LAK on r2SCAN geometries gives an O atom (bonded to 2 In and 2 Ga at 1.94 to 2.29 Å) in amorphous mixed oxide of indium, gallium and zinc in the atomic proportions 3:2:1 (defect-free, melt-quenched sample 7) (remark: such values missed their lab check; a learned potential made the glass) a ¹⁷O quadrupole coupling C_Q (eQV_zz/h) of -2.78 MHz.
HSE06 on r2SCAN geometries predicts that an O atom (bonded to 3 In and 1 Zn; 3.31 Å from the defect) at an O vacancy (charge 0; the missing O was bonded to 3 In and 1 Zn; nearest metals In at 1.7 Å, Zn at 1.9 Å, In at 2.5 Å, In at 2.6 Å and In at 3.2 Å) in amorphous mixed oxide of indium, gallium and zinc in the atomic proportions 2:1:3 (remark: such values missed their lab check; a learned potential made the glass; includes a lasting rearrangement of the glass) has a ¹⁷O quadrupole coupling C_Q (eQV_zz/h) of 1.52 MHz.
HSE06 on r2SCAN geometries predicts that an O atom (bonded to 3 In; 2.94 Å from the defect) at an O vacancy holding one H (charge +1; as H on metal; the missing O was bonded to 2 In and 2 Zn; nearest metals Zn at 1.9 Å, In at 2.1 Å, In at 2.2 Å, Zn at 2.3 Å and Zn at 3.0 Å) in a-InZnO (In:Zn = 1:1) (remark: such values missed their lab check; a learned potential made the glass) has a ¹⁷O quadrupole coupling C_Q (eQV_zz/h) of 2.52 MHz.
r2SCAN gives an O atom (bonded to 4 In; 3.50 Å from the defect) at interstitial H (charge +1; as a hydroxyl; nearest metals In at 2.7 Å, In at 2.7 Å, In at 2.7 Å, In at 3.2 Å and In at 3.8 Å) in In2O3 with an amorphous structure (remark: such values missed their lab check; a learned potential made the glass; the structure isn't a minimum in HSE06) a ¹⁷O quadrupole coupling C_Q (eQV_zz/h) of 2.28 MHz and a quadrupolar asymmetry parameter η_Q of 0.59.